Simulation summary

crystal & system & functional & remark & bond length N-H [Å] & bond length N-N [Å] & height above the adsorbate-free surface's top heavy atom [Å] \\
\hline
β-Si3N4(0001) termination carrying 6.0 NH2 + 6.0 NH per nm² & N atom (in H5N2Si; bonded to 2 H and N) of the adsorbed product of the step N-SiH2Cl* + N2H4 → N-SiH2(NHNH2)* + HCl (earlier: SiH2Cl2 binds at N-H and loses Cl as HCl), adsorbate coverage of 0.67 per nm² & r2SCAN+rVV10 & the product may have lower forms & 1.02 & 1.44 & 2.4 \\